Simulation summary

trigonal Ga2AlAs3 (gallium aluminum arsenide) (P3m1), neutral point defect Vac(As) (next to 1 Al and 3 Ga), supercell size: 24 atoms by vdW-DF (remark: doubtful) → net spin magnetization integrated over the cell 0.252 μ_B, largest atomic spin magnetic moment 0.047 μ_B
WN (P63/mmc), (10-10) surface, 9.8 Å film by PBE → work function Φ 4.47 eV [experiment: WN (phase not stated): work function 5 eV (capacitor top electrode material)]
SnS2, sheet by PBEsol → valence band maximum below the vacuum level 6.73 eV
Al (aluminum), (110)-oriented surface, film 17.0 angstroms in thickness by rSCAN → work function Φ 4.12 eV [experiment: work function 4.17 eV (single crystal, (110) face, photoelectric threshold)]
gamma-TaNO(001) slab, film 6.4 angstroms in thickness by PBEsol → valence band maximum below the vacuum level 6.06 eV
orthorhombic AgInS2 (silver indium sulfide) (Pna2_1), (010)-oriented surface, film 16.3 angstroms in thickness by SCAN → electron affinity χ 4.75 eV
trigonal HgSiN2 (P3m1) by LDA (remark: doubtful) → near-Fermi-level density of states (DOS, window half-width ≈ 0.2 eV) 0.082 states/eV per atom
orthorhombic PtNiSi2 (platinum nickel silicide) (Pmn2_1), (100)-oriented surface, film 14.0 angstroms in thickness by PBEsol → near-Fermi-level density of states (DOS, window half-width ≈ 0.2 eV) 0.349 states/eV per atom
tetragonal Pb2ZrTiO6 (PZT 50/50) (P4mm) by PBE → mean atomic volume 14.3 Å^3/atom
hcp magnesium(0001) slab, film 10.3 angstroms in thickness by PBE (remark: doubtful: the k-mesh, or the interpolation on it, may be too coarse) → near-Fermi-level density of states (DOS, window half-width ≈ 0.2 eV) 0.446 states/eV per atom
monoclinic SnPtSe4 (tin platinum selenide) (P2/m) by optB88-vdW → mean atomic volume 24.7 Å^3/atom
orthorhombic HfZr2CN2 (Cmcm) by PET-MAD-S 1.6 (machine-learned potential) → formation energy per atom -1.71 eV atom⁻¹